DFT results

When In2Te5 (space group C2/m) is calculated with r2SCAN+rVV10, the shear modulus is 12.6 GPa, the Young's modulus is 31.3 GPa, the Poisson ratio is 0.24, the density is 5.94 g/cm³, the hydrostatic bulk modulus is 18.6 GPa and the universal anisotropy index is 1.0. We ran DFT-r2SCAN on InCo2Ti3 (space group P4/mmm) and found that its shear modulus is 71.3 GPa, its Young's modulus is 181 GPa, its Poisson ratio is 0.27, its density is 6.83 g/cm³, its hydrostatic bulk modulus is 130 GPa and its universal anisotropy index is 0.25. We ran r2SCAN+rVV10 on C14H14O2S2 (space group P-1) and found that its shear modulus is 4.8 GPa, its Young's modulus is 12.8 GPa, its Poisson ratio is 0.33, its density is 1.49 g/cm³, its hydrostatic bulk modulus is 11.5 GPa and its universal anisotropy index is 9.6. When Mg3In4Sn (space group C2/m) is calculated with DFT-r2SCAN, the shear modulus is 10.6 GPa, the Young's modulus is 29.5 GPa, the Poisson ratio is 0.40, the density is 5.68 g/cm³, the hydrostatic bulk modulus is 46.8 GPa and the universal anisotropy index is 0.96. We ran DFT-r2SCAN on ZnP3 (space group Pmmn) and found that its shear modulus is 57.5 GPa, its Young's modulus is 139 GPa, its Poisson ratio is 0.21, its density is 3.55 g/cm³, its hydrostatic bulk modulus is 76.7 GPa and its universal anisotropy index is 0.61. When Bi4InCa2 (space group I4/mmm) is calculated with r2SCAN+rVV10, the shear modulus is 15.9 GPa, the Young's modulus is 42.6 GPa, the Poisson ratio is 0.33, the density is 7.74 g/cm³, the hydrostatic bulk modulus is 42.2 GPa and the universal anisotropy index is 0.79. When Ca3Fe2Ge3O12 (space group Ia-3d) is calculated with r2SCAN+U, the shear modulus is 76.2 GPa, the Young's modulus is 194 GPa, the Poisson ratio is 0.27, the density is 4.54 g/cm³, the hydrostatic bulk modulus is 141 GPa and the universal anisotropy index is 0.01. We ran DFT-r2SCAN on Pt2Fe (space group I4/mmm) and found that its shear modulus is 85.2 GPa, its Young's modulus is 228 GPa, its Poisson ratio is 0.34, its density is 17.2 g/cm³, its hydrostatic bulk modulus is 234 GPa and its universal anisotropy index is 0.57. When SnCuSb (space group F-43m) is calculated with DFT-r2SCAN, the shear modulus is 14.5 GPa, the Young's modulus is 40.7 GPa, the Poisson ratio is 0.40, the density is 7.30 g/cm³, the hydrostatic bulk modulus is 70.4 GPa and the universal anisotropy index is 4.3. We ran DFT-r2SCAN on InAg3F7 (space group Cm) and found that its shear modulus is 14.1 GPa, its Young's modulus is 39.4 GPa, its Poisson ratio is 0.40, its density is 6.02 g/cm³, its hydrostatic bulk modulus is 58.7 GPa and its universal anisotropy index is 2.1. When Ag2CdSnSe2S2 (space group Fmm2) is calculated with r2SCAN+rVV10, the shear modulus is 12.2 GPa, the Young's modulus is 34.2 GPa, the Poisson ratio is 0.40, the density is 5.38 g/cm³, the hydrostatic bulk modulus is 56.5 GPa and the universal anisotropy index is 1.2. When Mg6NiCoO8 (space group P4/mmm) is calculated with r2SCAN+U, the shear modulus is 124 GPa, the Young's modulus is 301 GPa, the Poisson ratio is 0.21, the density is 4.36 g/cm³, the hydrostatic bulk modulus is 175 GPa and the universal anisotropy index is 0.06. When Ir4MgLa2As3 (space group P-4m2) is calculated with DFT-r2SCAN, the shear modulus is 58.1 GPa, the Young's modulus is 154 GPa, the Poisson ratio is 0.33, the density is 11.5 g/cm³, the hydrostatic bulk modulus is 148 GPa and the universal anisotropy index is 0.41. We ran r2SCAN+U+rVV10 on C5H12MnN2O9 (space group P-1) and found that its shear modulus is 9.7 GPa, its Young's modulus is 25.7 GPa, its Poisson ratio is 0.33, its density is 1.87 g/cm³, its hydrostatic bulk modulus is 19.4 GPa and its universal anisotropy index is 6.7. When Tl3OBr (space group P63/mmc) is calculated with r2SCAN+rVV10, the shear modulus is 12.7 GPa, the Young's modulus is 33.4 GPa, the Poisson ratio is 0.31, the density is 8.88 g/cm³, the hydrostatic bulk modulus is 29.2 GPa and the universal anisotropy index is 0.75. We ran DFT-r2SCAN on Ag2Mg3La (space group P6/mmm) and found that its shear modulus is 22.9 GPa, its Young's modulus is 60.1 GPa, its Poisson ratio is 0.31, its density is 5.11 g/cm³, its hydrostatic bulk modulus is 52.4 GPa and its universal anisotropy index is 0.57. When LiHoP4O12 (space group C2/c) is calculated with DFT-r2SCAN, the shear modulus is 38.9 GPa, the Young's modulus is 96.4 GPa, the Poisson ratio is 0.24, the density is 3.70 g/cm³, the hydrostatic bulk modulus is 60.2 GPa and the universal anisotropy index is 0.62. We ran DFT-r2SCAN on Zr4Bi2AsP (space group P-3m1) and found that its shear modulus is 61.8 GPa, its Young's modulus is 156 GPa, its Poisson ratio is 0.26, its density is 8.18 g/cm³, its hydrostatic bulk modulus is 109 GPa and its universal anisotropy index is 0.81. When Y4CaS6 (space group Cmcm) is calculated with DFT-r2SCAN, the shear modulus is 38.5 GPa, the Young's modulus is 98.5 GPa, the Poisson ratio is 0.28, the density is 3.89 g/cm³, the hydrostatic bulk modulus is 73.9 GPa and the universal anisotropy index is 0.52. When Al6GaAu2 (space group Immm) is calculated with DFT-r2SCAN, the shear modulus is 51.4 GPa, the Young's modulus is 132 GPa, the Poisson ratio is 0.29, the density is 6.39 g/cm³, the hydrostatic bulk modulus is 103 GPa and the universal anisotropy index is 1.1. We ran DFT-r2SCAN on Y3In4 (space group R-3) and found that its shear modulus is 20.9 GPa, its Young's modulus is 56.4 GPa, its Poisson ratio is 0.35, its density is 6.58 g/cm³, its hydrostatic bulk modulus is 60.7 GPa and its universal anisotropy index is 2.0. We ran DFT-r2SCAN on Pd6TiTe (space group P4/mmm) and found that its shear modulus is 45.6 GPa, its Young's modulus is 125 GPa, its Poisson ratio is 0.37, its density is 10.7 g/cm³, its hydrostatic bulk modulus is 156 GPa and its universal anisotropy index is 0.49. When Bi2Ca2Ra2O (space group I4/mmm) is calculated with r2SCAN+rVV10, the shear modulus is 24.8 GPa, the Young's modulus is 61.3 GPa, the Poisson ratio is 0.24, the density is 7.03 g/cm³, the hydrostatic bulk modulus is 38.7 GPa and the universal anisotropy index is 1.0. We ran DFT-r2SCAN on MnTa2Ti (space group P4/mmm) and found that its shear modulus is 85.0 GPa, its Young's modulus is 222 GPa, its Poisson ratio is 0.31, its density is 12.2 g/cm³, its hydrostatic bulk modulus is 189 GPa and its universal anisotropy index is 0.46. When NiPrP (space group P63/mmc) is calculated with DFT-r2SCAN, the shear modulus is 55.8 GPa, the Young's modulus is 145 GPa, the Poisson ratio is 0.30, the density is 6.84 g/cm³, the hydrostatic bulk modulus is 118 GPa and the universal anisotropy index is 0.18. We ran DFT-r2SCAN on Ca11Sr (space group P4/mmm) and found that its shear modulus is 8.6 GPa, its Young's modulus is 22.1 GPa, its Poisson ratio is 0.29, its density is 1.65 g/cm³, its hydrostatic bulk modulus is 17.2 GPa and its universal anisotropy index is 3.3. We ran DFT-r2SCAN on La2RhCuZn4 (space group Amm2) and found that its shear modulus is 25.0 GPa, its Young's modulus is 67.6 GPa, its Poisson ratio is 0.35, its density is 7.59 g/cm³, its hydrostatic bulk modulus is 72.2 GPa and its universal anisotropy index is 2.3. We ran DFT-r2SCAN on Ir2RhSc3 (space group P4/mmm) and found that its shear modulus is 73.1 GPa, its Young's modulus is 192 GPa, its Poisson ratio is 0.31, its density is 10.4 g/cm³, its hydrostatic bulk modulus is 170 GPa and its universal anisotropy index is 0.03. We ran DFT-r2SCAN on Sc2O (space group P-3m1) and found that its shear modulus is 75.1 GPa, its Young's modulus is 184 GPa, its Poisson ratio is 0.22, its density is 3.81 g/cm³, its hydrostatic bulk modulus is 112 GPa and its universal anisotropy index is 0.39. We ran DFT-r2SCAN on ScMnY2S6 (space group P21/c) and found that its shear modulus is 36.9 GPa, its Young's modulus is 96.0 GPa, its Poisson ratio is 0.30, its density is 3.84 g/cm³, its hydrostatic bulk modulus is 79.1 GPa and its universal anisotropy index is 0.57. We ran r2SCAN+U on Sr3CoRhO6 (space group C2/c) and found that its shear modulus is 55.2 GPa, its Young's modulus is 143 GPa, its Poisson ratio is 0.30, its density is 5.87 g/cm³, its hydrostatic bulk modulus is 116 GPa and its universal anisotropy index is 0.47. We ran DFT-r2SCAN on Mn3C (space group Pnma) and found that its shear modulus is 86.0 GPa, its Young's modulus is 207 GPa, its Poisson ratio is 0.20, its density is 6.84 g/cm³, its hydrostatic bulk modulus is 114 GPa and its universal anisotropy index is 0.95. Experimentally, Mn3C (Pnma) has a density of 7.53 g/cm³ (X-ray).